Within DFT-PBEsol, Y2Au2Ga (Cmmm) (remark: without LO-TO splitting) is found to have a highest Γ-point phonon frequency of 181 cm⁻¹.

Cd7MgSSe7 (P3m1, #156) was studied in PET-OMAD-S+D3(BJ) (machine-learned potential) (remark: without LO-TO splitting), where its highest Γ-point phonon frequency equals 307 cm⁻¹.

Within MACE-MPA-0 (machine-learned potential), AlB4P3As2 (R3m, #160) (at a pressure of 6 GPa) (remark: without LO-TO splitting) is found to have a highest Γ-point phonon frequency of 671 cm⁻¹.

strontium hafnate (Cmcm, #63) (+2% (001) biaxial strain) was studied in DFT-PBEsol (remark: without LO-TO splitting), where its highest Γ-point phonon frequency equals 793 cm⁻¹.

Zn2Hg2PbSe5 (I-4m2, #119) was studied in MACE-MPA-0 (machine-learned potential) (remark: without LO-TO splitting), where its highest Γ-point phonon frequency equals 194 cm⁻¹.

Within DFT-PBEsol, CuCaN (P4_2/mmc, #131) (remark: without LO-TO splitting) is found to have a highest Γ-point phonon frequency of 746 cm⁻¹.

pyrochlore V2Lu2O7 (-2.4% [110] uniaxial strain) was studied in DFT (r2SCAN) (remark: without LO-TO splitting), where its highest Γ-point phonon frequency equals 787 cm⁻¹.

Sn4SSeTe2 (Pm, #6) was studied in rVV10 (remark: without LO-TO splitting), where its highest Γ-point phonon frequency equals 239 cm⁻¹.

TiSn2Se6 (C2/m) (-2.4% uniaxial strain along [010]) was studied in rVV10 (remark: without LO-TO splitting), where its highest Γ-point phonon frequency equals 241 cm⁻¹.

Within SevenNet-0 (machine-learned potential), ScGd3O (Pm-3m, #221) (at a pressure of 3 GPa) (remark: not the ground state; without LO-TO splitting) is found to have a highest Γ-point phonon frequency of 173 cm⁻¹.

AlInO3 (R3m, #160) was studied in DFT-PBEsol (remark: without LO-TO splitting), where its highest Γ-point phonon frequency equals 648 cm⁻¹.

Within hybrid DFT (HSE06), ordered Hf0.5Zr1.5Cu (P4mm, #99) (remark: without LO-TO splitting) is found to have a highest Γ-point phonon frequency of 205 cm⁻¹.

ordered Ge0.125Si0.875 (Cm, #8) was studied in PET-OMat-S (machine-learned potential) (remark: without LO-TO splitting), where its highest Γ-point phonon frequency equals 498 cm⁻¹.

Ga2ZnSiAs4 (I-42m, #121) (+1% (100) biaxial strain) was studied in DFT-PBEsol (remark: without LO-TO splitting), where its highest Γ-point phonon frequency equals 373 cm⁻¹.

PtCoW (Imm2, #44) (-1% [010] uniaxial strain) was studied in PET-OMat-S (machine-learned potential) (remark: without LO-TO splitting), where its highest Γ-point phonon frequency equals 212 cm⁻¹.

InRhIrTi (I-4m2, #119) was studied in DFT-PBEsol (remark: without LO-TO splitting), where its highest Γ-point phonon frequency equals 241 cm⁻¹.

Within SevenNet-l3i5 (machine-learned potential), TiCu2 (P6/mmm) (remark: without LO-TO splitting) is found to have a highest Γ-point phonon frequency of 248 cm⁻¹.

Within PET-OMat-S (machine-learned potential), CdZn3Te4 (P-43m) (remark: without LO-TO splitting) is found to have a highest Γ-point phonon frequency of 165 cm⁻¹.

Within PET-MAD-S 1.6 (machine-learned potential), BiCs4AsSb4 (Fmm2, #42) (same cell size and shape as Fr4BiAsSb4) (remark: without LO-TO splitting) is found to have a highest Γ-point phonon frequency of 219 cm⁻¹.

HgCu2SiSTe2Se (Cm, #8) was studied in DFT (r2SCAN) (remark: without LO-TO splitting), where its highest Γ-point phonon frequency equals 470 cm⁻¹.

ordered AlP0.25As0.75 (Amm2, #38) (at a pressure of 4 GPa) was studied in DFT-PBEsol (remark: without LO-TO splitting), where its highest Γ-point phonon frequency equals 428 cm⁻¹.

Ag3SbSe3 (R3c, #161) was studied in DFT-PBEsol (remark: without LO-TO splitting), where its highest Γ-point phonon frequency equals 219 cm⁻¹.

InAu3Sc4 (R-3m, #166) (+2% (10-10) biaxial strain) was studied in DFT (r2SCAN) (remark: without LO-TO splitting), where its highest Γ-point phonon frequency equals 222 cm⁻¹.

Within DFT (r2SCAN), In5P4Sb (I-4) (remark: without LO-TO splitting) is found to have a highest Γ-point phonon frequency of 332 cm⁻¹.

Within DFT (r2SCAN), Ba4B2O6BrCl (P3m1, #156) (remark: without LO-TO splitting) is found to have a highest Γ-point phonon frequency of 1213 cm⁻¹.

Zn2Pt2LaCa (P-3m1, #164) (same cell size and shape as SrLaPt2Zn2) was studied in DFT (r2SCAN) (remark: without LO-TO splitting), where its highest Γ-point phonon frequency equals 186 cm⁻¹.

Within MACE-MPA-0 (machine-learned potential), Ga2Al2P3As (P3m1, #156) (remark: without LO-TO splitting) is found to have a highest Γ-point phonon frequency of 410 cm⁻¹.

Ba5Sb2OTe (P4/mmm, #123) was studied in DFT-PBEsol (remark: without LO-TO splitting), where its highest Γ-point phonon frequency equals 227 cm⁻¹.

Within DFT (r2SCAN), Al2B3N5 (R3m, #160) (at a pressure of 5 GPa) (remark: without LO-TO splitting) is found to have a highest Γ-point phonon frequency of 1242 cm⁻¹.

Within hybrid DFT (HSE06), TlSbF4 (C2, #5) (+1% (001) biaxial strain) (remark: without LO-TO splitting) is found to have a highest Γ-point phonon frequency of 533 cm⁻¹.

Pb2AuNi (P-3m1, #164) (-2.4% (10-10) biaxial strain) was studied in DFT (r2SCAN) (remark: without LO-TO splitting), where its highest Γ-point phonon frequency equals 219 cm⁻¹.

ordered Mg0.5Zn0.5Se (Pmn2_1, #31) was studied in DFT-PBEsol (remark: without LO-TO splitting), where its highest Γ-point phonon frequency equals 269 cm⁻¹.